an unsupported (010) nanosheet comprising 2 cationic layers of m-HfO2 (P21/c) (bare surfaces) was studied in r²SCAN+rVV10 (remark: not checked against measurements; it may have no barrier to the lower form; only metastable; the k-mesh can miss a band edge), where its average ionization potential of the two surfaces equals 7.51 eV, its E_vac − E_CBM averaged over both faces equals 3.63 eV and its calculated energy gap (counting any surface states) equals 3.88 eV.